Simulation summary

1. BaPd$_{5}$(30-31) surface (space group P6/mmm): r2SCAN surface energy σ 1.2 J/m²
2. TlBa2NbO6 (space group Fm-3m): HSE06 magnetic moment 0.0 μB per atom